[r2SCAN + defect scattering theory] RuSi (space group Pm-3m), off-center H on Ru's site (remark: not checked against measurements): residual resistivity in the dilute limit = 3.88 μΩ cm per at.%
[LAK on r2SCAN geometries] amorphous InGaZnO4 generated with a cooling rate of 270 K/ps, Zn atom (neighbours O at 1.92, 1.95 and 1.97 Å; H at 1.71 Å; nearest metal In at 2.90 Å; 1.71 Å from the defect) at interstitial H (charge -1; as H on metal; nearest metals Zn at 1.7 Å, In at 1.9 Å, Ga at 2.9 Å, In at 3.1 Å and Ga at 3.5 Å) (remark: such values missed their lab check; a learned potential made the glass; usually not the lowest form at this charge; includes a lasting rearrangement of the glass): quadrupole coupling C_Q of ⁶⁷Zn = 14.6 MHz, field-gradient asymmetry η = 0.53
[rev-vdW-DF2 on r2SCAN+rVV10 geometries] a-SiCN:H (21 at.% H, Si46N32C26H28), reaction Si-H + NH3 → Si-NH2 + H2 of one molecule with one Si-H bond, attack at Si bearing 1 H and 3 C, leaving H attached to 1 Si, at one 1.49 Å bond selected for a low-energy TS (remark: the same calculation in r2SCAN+rVV10 missed its lab check on reaction energies; the glass is a bond-switching model; this glass's gap and easiest reactions may be those of defects): reaction energy (from the free gas and the empty glass, with the by-product removed to the gas, negative if favourable) = -0.55 eV
[PBEsol + Kubo-Greenwood] tungsten (W) (space group Im-3m, cubic), randomly placed Al atoms on W sites, c = 3.0/100 per lattice site, no phonons, direction-averaged (remark: not checked against measurements; spin-orbit coupling, which is left out, would probably raise it): residual resistivity = 21.6 μΩ cm, residual resistivity per defect concentration = 7.2 μΩ cm per % of sites
[r2SCAN+rVV10] clean molybdenum (110) surface, reaction C2H5S* → C2H5* + S* at a full inhibitor layer of ethanethiol (bound by EtSH → C2H5S* + ½ H2; 5.9 per nm²), slab cell with a surface area of 1.54 nm² (remark: this method missed its lab check on layers' densities and losses): activation barrier = 0.60 eV
[r²SCAN] C (space group Fd-3m), interstitial Fe: distance from the Fe atom to its nearest neighbour, C (charge +2) = 1.75 Å, distance from the Fe atom to its nearest neighbour, C (charge +1) = 1.74 Å, distance from the Fe atom to its nearest neighbour, C (charge 0) = 1.72 Å, distance from the Fe atom to its nearest neighbour, C (charge -1) = 1.69 Å, distance from the Fe atom to its nearest neighbour, C (charge -2) = 1.67 Å
[PBEsol] platinum (Pt) (space group Fm-3m, cubic), free-standing 1.11 nm thick (110) film, 8-monolayer film, J ∥ [1-10], 300 K (remark: not checked against measurements): ballistic conductance per width = 26.3 G₀/nm, ballistic conductance per cross-sectional area = 1.84 ×10¹⁵ S/m², ratio to the bulk's ballistic conductance per area = 0.860, ratio to the bulk's conductivity (at the same constant relaxation time) = 0.691
[PBEsol] a-SiO2 (4.1 OH/nm²), band of the symmetric C-H stretch of CH3 bonded to O (2 modes per cell) at the reacting site after the step O-H* + SiPh(OMe)3 → O-SiPh(OMe)2* + MeOH, A_cell = 1.5 nm² (remark: not checked against measurements; one small patch, and a learned potential made the glass; the product may have lower forms): infrared intensity (per cell, field normal to the surface) = 25 km/mol
[HSE06//r2SCAN+rVV10] Si(100)-(2×1) with mixed OH/H termination (one OH and one H on every dimer, all OH on a common side of the row) in which 0.8 OH/nm² have been swapped for F, A = 1.18 nm² per surface cell (remark: r2SCAN+rVV10 missed its lab check on level shifts): shift of the vacuum level from the unmodified surface (against the potential deep in the slab) = 0.25 eV
[dielectric-dependent r2SCAN hybrid on r2SCAN geometries] BP (space group F-43m), 90° Shockley partial, Burgers vector 1/6⟨112⟩, line along ⟨110⟩, glide plane (111), core structure: glide set, with the double-period reconstruction, dipole array with cores 16 Å apart (remark: not checked against measurements): line energy (core, elastic and stacking fault parts, mean of the B and P cores) = 1.102 eV/Å
[rev-vdW-DF2] decomposition of surface-bound CH2CH2OH to surface-bound CH2CHOH and hydrogen adatom on Ru(0001) (remark: this method missed its lab check): activation barrier from the adsorbed reactant = 0.44 eV
[r2SCAN+rVV10] a Ga dangling bond (backed by three N) near the interface of SiO2 on GaN(1-100), 0.7 Å into the GaN from interface 1, total charge 0, reaction: Ga• + H2 → Ga-H + H (remark: one path at one site in one model; the end was held apart, and is no minimum; not checked against measurements): reaction energy (final less initial state) = 0.93 eV